Within r2SCAN+U, SrY2O4 (Cmcm) is found to have a magnetic moment of 0.00 μB/atom.

Within PBE, the cesium platinum bromide Cs₂PtBr₆ (Fm3̄m) is found to have a magnetic moment of 0.00 μB/atom.